DFT results

Within r2SCAN+rVV10, Pt2Bi3Te (P-3m1) is found to have a formation energy of -0.30 eV/atom.

Within r2SCAN, YCuAs2 (P4/nmm) is found to have a formation energy of -0.93 eV/atom.